DFT results

With r²SCAN, we obtain for monoclinic Au2F8Zn in P21/c a vibrational free energy (50 K) of 50 meV/atom, a vibrational free energy (100 K) of 47 meV/atom, a vibrational free energy (200 K) of 31 meV/atom, a vibrational free energy (298 K) of 7 meV/atom, a vibrational free energy (600 K) of -107 meV/atom and a vibrational free energy (1000 K) of -314 meV/atom.